formula & space group & case & theory & remark & classical capture barrier from the configuration-coordinate curves (electron capture at charge +3) [eV] & Marcus capture barrier (electron capture at charge +3) [eV] \\
\hline
monoclinic HfO2 & P21/c, #14 & pair made of nitrogen incorporated on the oxygen sublattice and nitrogen incorporated on the oxygen sublattice, on O bonded to 3 Hf at 2.08 Å on average and O bonded to 3 Hf at 2.08 Å on average, magnetization 1 μB per cell at charge +3 and 2 μB per cell at charge +2, not the lowest-energy form at charge +3 & DFT-HSE06 & it has rearranged away from the named sites; the spin is unsure; such barriers missed their lab check, and real ones can be far lower & 1.30 & 1.14 \\